Calculated properties

Compound  Space group  Case  Functional  Remark  Result
Co atom inserted into amorphous TeO$_{2}$  -  charge 0, mean over cells  DFT (r2SCAN)  a learned potential made the glass  Bader charge on the cobalt (Co) atom at the migration transition state 1.32 e; M$_{tot}$ at the migration TS 3 μB; distance from Co to its nearest atom at the transition state of migration 1.88 Å; host strain energy at the saddle point of the hop 5.51 eV
bare InAs(110)  -  reaction Zn(C2H5)2(g) → ZnC2H5* + C2H5* (dissociative adsorption; ZnC2H5 goes to the As atom and C2H5 to the In atom) at two bonded surface atoms (bare In and bare As), 1.57 nm² cell  ωB97M-V//r2SCAN+rVV10  r2SCAN+rVV10 missed its lab check on barriers  E$_{a}$ from the adsorbed state 0.39 eV; energy of the transition state above the separated reactants -0.63 eV; reverse activation energy 0.65 eV; overall barrier height, largest energy difference between any state and a later, higher one 0.39 eV
regular bond between Si and O near the interface of amorphous SiO$_{2}$ on β-phase Ga$_{2}$O$_{3}$($\bar{2}$01)  -  1.7 Å into the amorphous SiO2 from interface 1, total charge 0, reaction: Si-O + HF → Si-F + H-O  DFT (r2SCAN)  one path at one site in one model; the bonds that change differ from those named; an end point may not be fully relaxed; the top is that of the reactants' approach, before the bond breaks; the reactants have a lower arrangement; only H's modes are counted; not checked against measurements  zero-point energy contribution to the forward reaction barrier for hydrogen (¹H) -0.027 eV; ΔE$_{ZPE}$‡ (forward, D) -0.019 eV; zero-point shift of the backward barrier, protium 0.044 eV; zero-point vibrational energy correction to the reverse activation barrier, deuterium isotope 0.031 eV; zero-point energy of the products minus that of the reactants, with hydrogen -0.070 eV; ZPE correction to the reaction energy (D) -0.050 eV
CCCHCO adsorbate on Rh(100)  -  -  optB88-vdW//rev-vdW-DF2  the same calculation in rev-vdW-DF2 missed its lab check  formation energy relative to CH$_{4}$(g), H$_{2}$O(g) and H$_{2}$(g) 4.87 eV
WOF$_{4}$* → WOF$_{3}$* + F* on the Si-terminated tetragonal WSi$_{2}$(112) surface with 3.2 N(CH$_{3}$)$_{2}$/nm² preadsorbed  -  1.24 nm² cell  r2SCAN+rVV10//rev-vdW-DF2  the same calculation in rev-vdW-DF2 missed its lab check on clean surfaces' barriers; DFT didn't follow the whole path  activation barrier relative to the adsorbed reactant 0.65 eV
amorphous oxide of In and Ga in the atomic ratio 2:1  -  In atom (bonded to 6 O; to 5 O without the defect; 3.93 Å from the defect) at interstitial H (charge -1; as H on metal; nearest metals In at 1.8 Å, In at 2.0 Å, Ga at 2.7 Å, In at 3.5 Å and In at 3.6 Å)  HSE06 on r2SCAN geometries  such values missed their lab check, which had only other elements; a learned potential made the glass; usually not the lowest form at this charge; includes a lasting rearrangement of the glass  QCC C_Q for In-115 96 MHz
amorphous oxide of Ga and Zn in the atomic ratio 2:1  -  Zn atom (bonded to 4 O; 3.27 Å from the defect) at an O vacancy (charge 0; the missing O was bonded to 3 Ga; nearest metals Ga at 1.4 Å, Ga at 2.2 Å, Ga at 2.8 Å, Zn at 3.3 Å and Ga at 3.3 Å)  LAK on r2SCAN geometries  such values missed their lab check; a learned potential made the glass  ⁶⁷Zn quadrupolar coupling constant C_Q 26.2 MHz
AsH$_{3}$ adsorbed on the bare (100) facet of Cu  -  coverage 0.99 per nm², intact  RPBE  the same calculation in r2SCAN+rVV10 missed its lab check  adsorption energy (negative if bound) -0.20 eV
baddeleyite-type hafnium dioxide  -  S$_{\mathrm{O}}$–Ta$_{\mathrm{Hf}}$ pair, charge -1, spin 1, on the O site with 3 Hf at a mean 2.08 Å, about C1 symmetry, nucleus: O with 3 Hf at 2.13 to 2.18 Å and 1 Ta at 2.19 Å, 2.19 Å from the atom with the most spin  hybrid DFT (HSE06)  -  Fermi contact hyperfine coupling a$_{iso}$ of ¹⁷O -0.13 MHz; ¹⁷O dipolar hyperfine coupling T (A∥ = a$_{iso}$ + 2T) 2.39 MHz; e²qQ/h for ¹⁷O 0.64 MHz; asymmetry parameter of the electric-field-gradient (EFG) tensor 0.41; Voronoi atomic spin population ρ 0.081 electrons; PAW-sphere p spin population of the atom 0.019 electrons
wurtzite AlN  P63mc  B on Al's site next to a vacancy of N, charge 0, spin 1/2, about Cs symmetry, nucleus: Al with 4 N at 1.88 to 1.91 Å, 2.87 Å from the atom with the most spin, mean of 2 alike, the higher in isotropic coupling's size of 2 such  r2SCAN on HSE06 geometries  the isotropic part lacks core polarization  isotropic component of the aluminum-27 hyperfine interaction 41.3 MHz; axial part b of the aluminum-27 hyperfine interaction (A∥ = A$_{iso}$ + 2b) 2.13 MHz
4H-carborundum  -  S$_{\mathrm{C}}$–Va$_{\mathrm{Si}}$ pair, 4H polytype, charge -1, spin 1/2, on the hexagonal site of C and the quasi-cubic site of Si, about C1 symmetry, nucleus: C with 3 Si at 1.84 to 1.85 Å, with the most spin  hybrid DFT (HSE06)  -  principal ¹³C hyperfine coupling constant of smallest magnitude 45.0 MHz; A(¹³C) principal value (second largest in magnitude) 45.1 MHz; principal ¹³C hyperfine coupling constant of largest magnitude 231 MHz; core contribution to A$_{iso}$(¹³C) -71.2 MHz
O vacancy with Mg in place of Hf beside it near the interface of amorphous HfO2 on amorphous In2O3  -  0.6 Å into the amorphous In2O3 from interface 1  HISS  one site in one model; one charge is only metastable; a nearby site is lower; a lower state of another sort isn't counted; the same calculation in HSE06 missed its lab check  (0/-1) charge transition level above the a-In$_{2}$O$_{3}$ VBM 4.08 eV
the gas-phase protolysis Ir(CH2CHCHCH2)Cp + HCl → Ir(CH2CHCHCH2)Cl + CpH  -  -  PW6B95-D3(BJ)//ωB97X-D3(BJ)  the same calculation in ωB97M-V missed its lab check on activation energies  enthalpy of the singlet transition state relative to the separated reactants at 298 K 116.1 kJ mol⁻¹
Ge(111) with one H on each top Ge atom  -  etch step (*Ge)SiH2(OH) + H(g) → *Ge• + SiH3(OH)(g) (H• breaking the last Si-Ge back bond, from the Si side), 1.25 nm² cell  HSE06-D3(BJ)//r2SCAN+rVV10  not checked against measurements  ΔE$_{ads}$ before reaction (negative if bound) 0.00 eV; reaction energy at infinite separation of both reactants and products -0.94 eV; ΔE from separated reactants to adsorbed products, prior to desorption -1.29 eV; energy of the desorbed gaseous product relative to its adsorbed state 0.35 eV
bare Ru(0001) substrate  -  ordered monolayer of the thiol C6H5F9S (R-SH → RS* + ½ H2, R = 1H,1H,2H,2H-perfluorohexyl)  rev-vdW-DF2  not checked against measurements; a small difference, which magnifies errors  ΔE per added molecule (2.27 → 2.65 molecules/nm², ΔE < 0 favorable) -3.1 eV; ΔE per added molecule (2.65 → 3.17 molecules/nm², ΔE < 0 favorable) -2.3 eV
A-type lanthanum(III) oxide  -  O$_{\mathrm{i}}$–O$_{\mathrm{i}}$ pair, charge -1, spin 1/2, about C1 symmetry, nucleus: O with 4 La at 2.34 to 2.41 Å and 2 O at 2.41 to 2.56 Å, 2.41 Å from the atom with the most spin  hybrid DFT (HSE06)  this charge is never the stable one  PAW-sphere p spin population of the atom 0.116 electrons
F⁻-mediated scission of Si-N in SiF$_{2}$-NH of ring SiF$_{2}$NH(SiH$_{2}$NH)$_{3}$ (cluster model for silicon nitride) in water  -  3 further explicit waters, etchant at 1 mol/L, associative path  r2SCAN-D4/SMD//B3LYP-D4  this method missed its lab check  Gibbs free energy of association of the separated reactants into the reactant complex at 25 °C 19.8 kJ mol⁻¹; Gibbs free energy difference ΔG at 25 °C of transition state 1 (Si-O formation accompanied by H transfer) with respect to the sum of the isolated reactants 47.0 kJ mol⁻¹; G$_{rel}$ of the 1st intermediate (adduct, T = 25 °C, referenced to separated reactants) 21.2 kJ mol⁻¹; Gibbs free energy change from the isolated reactants to the second transition state (hydrogen transfer) at 25 °C 37.7 kJ mol⁻¹; free energy of intermediate 2 (an adduct) with respect to the isolated reactants at 25 °C 6.7 kJ mol⁻¹; G$_{rel}$ of the 3rd intermediate (adduct, T = 25 °C, zero at isolated reactants) 6.4 kJ mol⁻¹
amorphous In-Ga-Zn oxide (In:Ga:Zn = 1:3:6)  -  O atom (bonded to 1 Ga and 3 Zn; 3.16 Å from the defect) at interstitial H (charge -1; as a hydroxyl; nearest metals Zn at 2.2 Å, Zn at 2.4 Å, Ga at 2.4 Å, Zn at 2.7 Å and Zn at 2.8 Å)  DFT (r2SCAN)  not checked against measurements; a learned potential made the glass; metals trap two of the electrons, and in HSE06 such forms are almost never as stable as charge +1; includes a lasting rearrangement of the glass; without the cell's charged background, about 0.2 eV higher per unit of positive charge; with the core hole its sign may differ  initial-state chemical shift of the O 1s binding energy from its mean in the defect-free film 0.23 eV; initial-state O 1s core-level shift (CLS) from the same atom's binding energy in the pristine structure 0.13 eV
bare Si(001)-2×1  -  band of the rock of NH2 bonded to Si (one mode per cell) at the reacting site after the step NH3(g) → NH2* + H* (at the two atoms of one dimer (bare Si and bare Si)), 2.4 nm² cell  r2SCAN+rVV10  not checked against measurements; the product may have lower forms  surface-normal component of the infrared intensity per cell 0.0 km/mol
α-cristobalite SiO$_{2}$(101) slab terminated by 2.4 Me3SiO and 2.4 OH groups per nm² of surface  -  C atom (in a molecule with no bond to the surface; bonded to H, C and N; one of 2 alike) of intact adsorbed 1,3-dimethylimidazol-2-ylidene, coverage 0.61 per nm²  r2SCAN ΔSCF on r2SCAN+rVV10 geometries  not checked against measurements; one of several forms of this termination  core-level C 1s binding-energy shift (relative to C bonded to H, C and N in gaseous IMe) 0.09 eV; initial-state part of the C 1s shift (relative to C bonded to H, C and N in gaseous IMe) 0.88 eV; final-state (screening) part of the C 1s shift (relative to C bonded to H, C and N in gaseous IMe) -0.79 eV
Mo  Im-3m  C-O pair (interstitial C and interstitial O), 108-site supercell  RPBE on rescaled r2SCAN geometries  not checked against measurements; the interaction reaches far, so further shells and periodic images may matter; only an order of magnitude, with no vibrational entropy  log₁₀ K$_{eq}$ for the pairing reaction X + Y ⇌ XY at 100 °C (dilute limit, concentrations normalized per host atom) 6.5; log₁₀ K$_{eq}$ for the pairing reaction X + Y ⇌ XY at 400 °C (dilute limit, concentrations normalized per host atom) 4.0
cubic palladium (Pd)  #225  in tension along [100], other stresses relaxed  DFT (r2SCAN)  a lower, probably false magnetic state was set aside; past the first instability in r2SCAN  lateral strain in the [010] direction at 37.5% elongation -7.0 %; lateral strain in the [010] direction at 40% elongation -7.2 %; lateral strain in the [010] direction at 42.5% elongation -7.3 %; lateral strain in the [010] direction at 45% elongation -7.4 %
reaction H2* + I* → HI* + H* on Si-terminated ZrSi2(021) (axes c < a < b)  -  -  harmonic transition-state theory on rev-vdW-DF2  this method missed its lab check on barriers  200 °C forward rate constant per site at unit coverages, log10(k/s⁻¹) -1.4; 300 °C forward rate constant per site at unit coverages, log10(k/s⁻¹) 1.0; 400 °C forward rate constant per site at unit coverages, log10(k/s⁻¹) 2.7; log10 of the reverse reaction rate per site in s⁻¹ at unit coverages and 300 °C 9.0
C on N's site with added H near the interface of Si3N4 on the polar faces of GaN  -  6.0 Å into the GaN from interface 2, the N face, (000-1), of GaN against Si3N4  hybrid DFT (HSE06)  one site in one model; not checked against measurements  passivation energy ΔE$_{pass}$ w.r.t. molecular H$_{2}$ at E$_{F}$ − E$_{VBM}$ = E$_{g}$/2 in GaN (< 0 if exothermic) -0.26 eV
interstitial O near the interfaces of the HfO$_{2}$/SiO$_{2}$ stack on Si(110)  -  0.7 Å into the amorphous SiO2 from interface 1, the upper (110) face of Si against SiO2, bonded to 2 Si at charge 0, bonded to 2 Si at charge -2  hybrid DFT (HSE06)  one site in one model; one charge is only metastable; its rebonding leaves an atom further out short of a bond; the defect moves or rebonds away from this site; its depth differs with its charge; this method missed its lab check; includes rebonding  offset ΔQ of the potential energy minima in the configuration coordinate diagram, 0/-2 15.8 amu^½ Å
Nb diffusing along the Ir(111)/TiN(111) CSL interface (Ti termination)  -  matched at 16:13 surface cells, rotated by 13.9°, TiN strained by 0.8% and 0.8%  DFT (PBEsol)  the same calculation in r2SCAN missed its lab check; an idealized interface; metastable, as the host can rebuild around the defect  diffusion barrier of the Nb_IrV_Ir pair along [$\bar{1}$01] 2.96 eV; diffusion barrier of the Nb_IrV_Ir pair along [1$\bar{2}$1] 2.96 eV
pristine MgO (100) facet  -  Cl atom (in Cl3Ti; bonded to Ti; Cl-Ti 2.21 Å) of the adsorbed product of the step TiCl4 → TiCl3* + Cl*, coverage 0.71 per nm²  r2SCAN+rVV10  the product may have lower forms  height h above the top non-H atom of the adsorbate-free slab 2.8 Å
the reaction Ti(N(CH3)2)3Cp(g) + 2 SiHCl3(g) + 8 H2(g) → TiSi2(s) + 3 HCN(g) + 8 CH4(g) + 6 HCl(g)  -  -  ωB97M-V with measured sublimation enthalpies and rev-vdW-DF2's formation energy of the solid  this method missed its lab check  Δ$_{r}$H(298 K) 1.74 eV
tetragonal hafnium orthosilicate (HfSiO$_{4}$)  #141  Ni$_{\mathrm{Hf}}$, charge 0, spin 1, about C1 symmetry, nucleus: Ni with 6 O at 2.02 to 2.21 Å, part of the defect and with the most spin  PBEsol on HSE06 geometries  not checked against measurements  ⁶¹Ni quadrupole coupling constant 8.21 MHz
elementary step SiH$_{2}$I$_{2}$(ads) → SiH$_{2}$I(ads) + I(ads) on CH$_{2}$CHCH$_{2}$-precovered (2.9 nm⁻²) δ-Ni$_{2}$Si(100) with Ni termination, indexed in the b < a < c setting  -  1.05 nm² cell  RPBE//rev-vdW-DF2  the layer rearranges into a higher form than its reference, and a lower one may exist; it may split as it lands; the barrier may be too high, as the path starts above the reactants' lowest state; the saddle has no imaginary mode on a rigid slab; the barrier may be too low, as DFT didn't follow the whole path  activation barrier relative to the adsorbed reactant 1.27 eV
GeH$_{4}$ on the hydroxylated (111) surface of cubic bixbyite In$_{2}$O$_{3}$, 3.4 bridging OH nm⁻²  -  coverage 0.56 per nm², intact  r2SCAN+rVV10  -  surface distortion energy 0.00 eV; adsorbate strain energy (distortion/interaction analysis) 0.00 eV; adsorbate-slab interaction energy, excluding deformation energies -0.41 eV; E$_{ads}$,nl (nonlocal dispersion part of the adsorption energy) -0.22 eV; adsorption-induced change in zero-point energy 0.03 eV; largest harmonic wavenumber of the adsorbed species 2165 cm⁻¹
hexagonal Al$_{5}$W  #182  O$_{\mathrm{i}}$–Va$_{\mathrm{Al}}$ pair, vacancy on the 2b Al site, in a hole beside the vacant site  DFT (r2SCAN)  -  relaxation volume in a 216-site supercell 4.8 Å³; separation between the defect atom and its nearest Al neighbour 1.81 Å; O–vacancy-centre distance 2.37 Å